{"compound": "orthorhombic dinickel silicide", "space_group": "No. 62", "system": "Rh impurity, chemical potentials bounded by the elemental phases or spontaneous vacancy formation, competing compounds not considered", "method": "RPBE on r²SCAN geometries", "remark": "the same calculation in r2SCAN missed its lab check", "equilibrium activation energy of diffusion by Ni vacancies, from its most stable site (Ni-rich) [eV]": 2.15, "equilibrium activation energy of diffusion by Ni vacancies, from its most stable site (Si-rich) [eV]": 1.38}
{"compound": "cubic trinickel silicide", "space_group": "No. 221", "system": "Li impurity, chemical potentials bounded by the elemental phases or spontaneous vacancy formation, competing compounds not considered", "method": "RPBE on r²SCAN geometries", "remark": "the same calculation in r2SCAN missed its lab check; this route is in doubt", "equilibrium activation energy of diffusion by Ni vacancies, from its most stable site (Ni-rich) [eV]": 2.41, "equilibrium activation energy of diffusion by Ni vacancies, from its most stable site (Si-rich) [eV]": 1.67}